Cm B4C(010) on C2/c LuNbO4(010) was studied in r2SCAN+rVV10 with HSE06 band edges, where its valence band offset E_v(B₄C) − E_v(LuNbO₄) equals 2.85 eV and its conduction band offset E_c(B₄C) − E_c(LuNbO₄) equals 1.43 eV.
Immm Nb3B4(001) on Pm-3m CsBr(110) was studied in r2SCAN+rVV10 with HSE06 band edges (remark: this method failed a lab check: a barrier's change between two metals on one substrate), where its n-type Schottky barrier equals 1.10 eV and its p-type Schottky barrier equals 4.47 eV.